First-principles data

- B1 ScS, uniaxially strained by -2.25% along [001]: M06-SX electronic density of states near the Fermi level (within about 0.2 eV) 0.366 states/eV per atom, average vF 10.63 10⁵ m/s, strain energy per atom 9.950 meV/atom, stress along the uniaxial loading direction (positive for tension) -7.094 GPa